When the recoil ejection of SiHO from the surface of Si₀.₅Ge₀.₅(100)-2×1:H (one per dimer atom) + O (1.6 per nm²) (outward-normal kick to the whole SiHO group incl. shared ligands, 2 Si-Ge and 1 O-Si bonds to the surface, Si 1.36 Å below the highest atom, 1.22 nm² cell, 0 K, one trajectory, 10.34 eV recoil) is calculated with r2SCAN molecular dynamics, the normal translational energy of SiHO at t = 93.61 fs is 1.35 eV and the normal translational energy of SiHO at t = 115.81 fs is 1.11 eV.